1. PuSb [Fm-3m]: optB88-vdW calculated bandgap energy 0.00 eV
2. Rh2ZnSn4(10-11) surface [R-3m, #166], slab thickness = 11.1 Å: HSE06 calculated bandgap energy 0.00 eV
3. ZrRu2Si2, (100)-oriented slab, about 8 Å thick, orientation given in the ordered crystal's axes, with cobalt in place of the outermost ruthenium: HSE06 calculated bandgap energy 0.00 eV
4. CsRbNiBi2 [Cmcm, #63]: PBEsol calculated bandgap energy 0.00 eV
5. Zr4TaS10 [C2/m, #12]: HSE06+D3(BJ) calculated bandgap energy 0.00 eV
6. Zr2Ni4GaSb(10-10) surface [P-3m1, #164], slab thickness = 7.1 Å: HSE03+SOC calculated bandgap energy 0.00 eV
7. Nb2FeNiSn2 [I-42d, #122]: GW (G₀W₀@HSE06) calculated bandgap energy 0.32 eV
8. In2Al3Sb5(100) surface [I-4m2, #119], slab thickness = 6.7 Å: HSE06 calculated bandgap energy 0.48 eV
9. Ni6Au2Sn7Pb5 [Pm, #6]: HSEsol calculated bandgap energy 0.00 eV
10. Bi3GaS3Se3 [Pm, #6]: r2SCAN50 calculated bandgap energy 3.27 eV
11. RaAg2SiSe4(100) surface [I222, #23], slab thickness = 10.3 Å: PBEsol (remark: doubtful: the cells may differ in a second way, such as a distortion that only some of them made, so their differences needn't come from the stated change) calculated bandgap energy 0.78 eV
12. Ca2Bi2O7 [Imma, #74]: HSE06 calculated bandgap energy 1.99 eV